[r²SCAN+rVV10] wurtzite Ga0.75Sc0.25N with compensating vacancies on 2.08% of the cation sites and compensating vacancies on 2.08% of the N sites, stress-free, one quasi-random Ga35Sc12N47 cell, uniform polarization reversal through the layered hexagonal structure: ½ΔP on switching, c-axis component = 112.5 μC cm⁻², anion switching displacement relative to the cations (mean) = 1.153 Å, path-averaged Z* per anion = -3.00 e
[r²SCAN] wurtzite AlN doped with 20.8% B on the cation sites, fully relaxed, one Al38B10N48 SQS, uniform switching through the layered hexagonal (P6_3/mmc) structure: ½ΔP on switching, c-axis component = 145.5 μC cm⁻²